First-principles data

Si(110)-H surface, reaction SnCl4(g) + H* → SnCl3* + HCl(g) (exchange with a surface group; the two bonds swap partners) at a surface Si atom, 1.25 nm² cell by transition-state theory on HSE06-D3(BJ)//r2SCAN+rVV10 (remark: not checked against measurements) → log10 of the rate constant in s⁻¹ from the adsorbed state at 800 °C 4.7, log10 of the rate constant in s⁻¹ from the adsorbed state at 1000 °C 6.0
α-cristobalite SiO2(101) with 4.9 Cl per nm², etch step (*O)3SiCl + HF(g) + H2O(g) → (*O)3SiF + HCl(g) + H2O(g) (HF replacing Cl, with H2O as the proton's relay), 1.63 nm² cell by transition-state theory on HSE06-D3(BJ)//r2SCAN+rVV10 (remark: r2SCAN+rVV10 missed its lab check on barriers; a higher saddle may lie on the way) → log10 of the rate constant in s⁻¹ for reaction from the adsorbed state at 25 °C -3.8, log10 of the rate constant in s⁻¹ for reaction from the adsorbed state at 250 °C 2.1, log10 of the rate constant in s⁻¹ for reaction from the adsorbed state at 600 °C 5.2